Computed values

r2SCAN run on BaMn3CuAs3 (space group Cmmm, no. 65) finished: energy of formation = -0.68 eV/atom
r2SCAN run on NaSc(CO3)2 (space group R-3, no. 148), spin polarisation off finished: energy of formation = -2.25 eV/atom
r2SCAN+U run on MnFe4F15 (space group C2) finished: energy of formation = -2.66 eV/atom
r2SCAN run on HfTi4P5 (space group R-3m) finished: energy of formation = -1.30 eV/atom
PBE run on Mo5Ni4As4 (space group I4/m, no. 87), spin polarisation off finished: energy of formation = -0.15 eV/atom
r2SCAN run on Ca4Ni7In6 (space group Im-3m) finished: energy of formation = -0.18 eV/atom
r2SCAN+rVV10 run on CaFeO2(OH) (space group P-3m1, no. 164) finished: energy of formation = -2.08 eV/atom
r2SCAN run on Ca13Ni2Zn4 (space group Immm, no. 71) finished: energy of formation = -0.07 eV/atom
r2SCAN run on Na2HgGeSe4 (space group I-4) finished: energy of formation = -0.72 eV/atom
PBE run on Na5LiO3 (space group P2/c) finished: energy of formation = -1.27 eV/atom
r2SCAN+U run on FeVF6 (space group P4/mmm, no. 123) finished: energy of formation = -2.90 eV/atom
r2SCAN+U+rVV10 run on MnGe3O7 (space group R-3, no. 148) finished: energy of formation = -1.86 eV/atom
r2SCAN run on Mn3In (space group P63/mmc, no. 194) finished: energy of formation = -0.03 eV/atom
r2SCAN+rVV10 run on TlGeTe3 (space group R-3, no. 148) finished: energy of formation = -0.08 eV/atom
PBE run on NiTi2S4 (space group C2/m, no. 12) finished: energy of formation = -1.17 eV/atom
PBE run on KV2O4 (space group P21/m) finished: energy of formation = -2.25 eV/atom
r2SCAN run on Ra2TiTcO6 (space group Amm2) finished: energy of formation = -2.79 eV/atom
HSE06 run on Cu4SiAs2P6 (space group C2/c, no. 15) finished: energy of formation = -0.16 eV/atom
PBE run on TlCu2O4 (space group I41/a, no. 88) finished: energy of formation = -0.56 eV/atom
r2SCAN run on Mn5Fe2S8 (space group P-42m, no. 111) finished: energy of formation = -0.90 eV/atom
r2SCAN+rVV10 run on Cs2Zn3Se4 (space group Ibam, no. 72) finished: energy of formation = -1.11 eV/atom
r2SCAN+U run on WBr2Cl (space group Fddd, no. 70) finished: energy of formation = -0.79 eV/atom
r2SCAN run on NaNiMnO4 (space group R-3m, no. 166) finished: energy of formation = -1.55 eV/atom
optB86b-vdW run on Pt2Te3 (space group R-3c, no. 167) finished: energy of formation = -0.25 eV/atom